(101) surface of α-cristobalite SiO<sub>2</sub> with 4.9 Q³ silanols/nm², band of the Hf-Cl stretch of Cl bonded to Hf (the higher in wavenumber of 2 such; one mode per cell) at the reacting site after the step Ta-O-H* + HfCl4 → Ta-O-HfCl3* + HCl (earlier: TaCl5 binds at O-H and loses Cl as HCl, then H2O replaces the grafted group's Cl with OH, releasing HCl (four times)), A<sub>cell</sub> = 1.6 nm² | rev-vdW-DF2 (remark: such values missed their lab check in r2SCAN+rVV10; the product may have lower forms; less sure, as it couples to atoms that were held) | band position (harmonic approximation): 374 cm⁻¹